First-principles data

## Al7Ni4Co3 in Pm
SOGGA results
mean density of states in a window of roughly ±0.4 eV centred on E_F: 0.545 states/eV per atom

## AlCoNb in Amm2, neutral cobalt-on-aluminum antisite (CoAl) (next to 4 Al, 2 Co and 6 Nb), cell size N_atoms = 36
DFT (r2SCAN) results
mean density of states in a window of roughly ±0.4 eV centred on E_F: 1.003 states/eV per atom

## W3NbS5Se3 in P3m1, neutral sulfur vacancy defect (VS) (site 2 of 5), cell size N_atoms = 36
DFT (LDA) results
mean density of states in a window of roughly ±0.4 eV centred on E_F: 0.251 states/eV per atom

## Al12V in Im-3, mercury dopant on an aluminum site (Hg_Al), substituted fraction x = 1/24
DFT (LDA) results
mean density of states in a window of roughly ±0.4 eV centred on E_F: 0.538 states/eV per atom

## ZnLaMg4 in Pmma, neutral magnesium-on-zinc antisite (MgZn), cell size N_atoms = 24
optB86b-vdW results
mean density of states in a window of roughly ±0.4 eV centred on E_F: 0.581 states/eV per atom

## HfMoN in P3m1, P substituting for N, 1 in 9
SCAN+rVV10 results
mean density of states in a window of roughly ±0.4 eV centred on E_F: 0.402 states/eV per atom

## CuCoAc2O6 in C2/m, neutral copper vacancy defect (VCu), cell size N_atoms = 40
BEEF-vdW results
mean density of states in a window of roughly ±0.4 eV centred on E_F: 0.554 states/eV per atom
spin polarisation near the Fermi level: -63.05 %
maximum spin magnetic moment on a single atom: 1.166 Bohr magnetons

## B20 nickel monosilicide, cadmium dopant on a nickel site (CdNi), substituted fraction x = 1/16
DFT (LDA) results
remark: doubtful: the average over energy may be far from the value at the Fermi level itself, and can even change the other way
mean density of states in a window of roughly ±0.4 eV centred on E_F: 0.427 states/eV per atom

## AgPtZr4 in P4/mmm, neutral zirconium-on-silver antisite (ZrAg), cell size N_atoms = 24
BEEF-vdW results
mean density of states in a window of roughly ±0.4 eV centred on E_F: 0.831 states/eV per atom

## Ti3ZrN2 in Amm2, neutral nitrogen vacancy defect (VN) (next to 5 Ti and 1 Zr), cell size N_atoms = 24
HSE12 results
mean density of states in a window of roughly ±0.4 eV centred on E_F: 0.361 states/eV per atom

## In2Pd7Sr3 in R-3m, barium dopant on a strontium site (BaSr) (20-fold site), substituted fraction x = 1/12
hybrid DFT (HSE06) results
mean density of states in a window of roughly ±0.4 eV centred on E_F: 0.355 states/eV per atom

## Rh14FeCr in P4/mmm, neutral rhodium vacancy defect (VRh) (site 2 of 5), cell size N_atoms = 32
DFT (r2SCAN) results
mean density of states in a window of roughly ±0.4 eV centred on E_F: 1.159 states/eV per atom
spin polarisation near the Fermi level: 12.36 %
maximum spin magnetic moment on a single atom: 3.394 Bohr magnetons

## Sn3Ge2S2Se8 in P-3m1
rVV10 results
mean density of states in a window of roughly ±0.4 eV centred on E_F: 0.300 states/eV per atom

## AlCuZr in P-6m2, neutral zirconium vacancy defect (VZr) (site 2 of 2), cell size N_atoms = 36
SOGGA results
mean density of states in a window of roughly ±0.4 eV centred on E_F: 0.707 states/eV per atom

## A15 PtV3
DFT (r2SCAN) results
mean density of states in a window of roughly ±0.4 eV centred on E_F: 1.156 states/eV per atom

## MgTiPtPd in F-43m, neutral Pt-on-Mg antisite, 32-atom cell
TM results
mean density of states in a window of roughly ±0.4 eV centred on E_F: 0.756 states/eV per atom

## corundum-type V2O3 in R-3c, S substituting for O, 1 in 24
DFT (r2SCAN) results
remark: doubtful: the cells may be in different spin or electronic states, so their differences needn't come from the stated change
mean density of states in a window of roughly ±0.4 eV centred on E_F: 0.499 states/eV per atom
spin polarisation near the Fermi level: 62.06 %
total spin moment m_s of the cell: 22.01 Bohr magnetons
maximum spin magnetic moment on a single atom: 1.619 Bohr magnetons

## CoIrZr2 in R-3m, neutral zirconium vacancy defect (VZr), cell size N_atoms = 32
DFT (r2SCAN) results
mean density of states in a window of roughly ±0.4 eV centred on E_F: 0.511 states/eV per atom
spin polarisation near the Fermi level: 1.75 %
total spin moment m_s of the cell: 0.222 Bohr magnetons
maximum spin magnetic moment on a single atom: 1.676 Bohr magnetons

## L21 SnCo2Mn, tungsten dopant on a manganese site (WMn), substituted fraction x = 1/8
optPBE-vdW results
mean density of states in a window of roughly ±0.4 eV centred on E_F: 0.456 states/eV per atom
spin polarisation near the Fermi level: 29.18 %
total spin moment m_s of the cell: 39 Bohr magnetons
maximum spin magnetic moment on a single atom: 3.279 Bohr magnetons

## Al2Sc in P6_3/mmc
HISS results
mean density of states in a window of roughly ±0.4 eV centred on E_F: 0.442 states/eV per atom

## Al5NiTi in R3m
AM05 results
mean density of states in a window of roughly ±0.4 eV centred on E_F: 0.535 states/eV per atom

## Sn5Ge4Si3 in Cm, neutral Si-on-Sn antisite (next to 1 Ge, 1 Si and 2 Sn), 36-atom cell
OFR2 results
mean density of states in a window of roughly ±0.4 eV centred on E_F: 0.118 states/eV per atom

## W2Nb2Se7Te in P1
HSE06+D3(BJ) results
mean density of states in a window of roughly ±0.4 eV centred on E_F: 0.340 states/eV per atom

## Cr3Ta13 in Amm2, neutral tantalum vacancy defect (VTa) (site 3 of 7), cell size N_atoms = 32
vdW-DF2 results
mean density of states in a window of roughly ±0.4 eV centred on E_F: 1.157 states/eV per atom